Computed values

DFT (r2SCAN) run on reconstructed, initially unterminated m-HfO2(001) with 2 Cl substituting for each O (0.9 per nm²), recoil ejection of HfCl from the surface, whole HfCl group kicked along the outward surface normal, 4 Hf–O bonds to the surface, group's Hf atom 1.77 Å below the topmost atom, 1.06 nm² cell, 0 K finished: pre-kick mean Hf-O bond length to the surface = 2.04 Å, Hf-Cl interatomic distance within the group, before the kick = 2.38 Å, initial net Bader charge of the group = 1.85 e, q_Bader of the kicked Hf (before the kick) = 2.50 e, avg. Bader charge (bonded O neighbors, pre-kick) = -1.29 e